Simulation summary

According to isotropic Eliashberg theory in r2SCAN, In<sub>2</sub>S (space group No. 164) has a superconducting temperature by isotropic Eliashberg theory of 6.9 K.
At the isotropic Eliashberg theory in PBEsol level, ZrAs (space group Fm-3m) shows a superconducting temperature by isotropic Eliashberg theory of 5.1 K.
According to isotropic Eliashberg theory in r2SCAN, Sc<sub>4</sub>ZrN<sub>5</sub> (space group No. 87) (spin-orbit: if heavy) has a superconducting temperature by isotropic Eliashberg theory of 0.0 K.
At the isotropic Eliashberg theory in r2SCAN level, LaMoGe<sub>3</sub> (space group No. 194) shows a superconducting temperature by isotropic Eliashberg theory of 4.6 K.
According to isotropic Eliashberg theory in r2SCAN, La2SeCl2 (space group R-3m) has a superconducting temperature by isotropic Eliashberg theory of 0.7 K.
According to isotropic Eliashberg theory in r2SCAN, Zr2V2C3 (space group C2/m) has a superconducting temperature by isotropic Eliashberg theory of 0.4 K.
At the isotropic Eliashberg theory in r2SCAN level, CsPb12 (space group I4/mmm) shows a superconducting temperature by isotropic Eliashberg theory of 5.1 K.
According to isotropic Eliashberg theory in PBEsol, TiNb<sub>3</sub>C<sub>4</sub> (space group No. 65) has a superconducting temperature by isotropic Eliashberg theory of 7.1 K.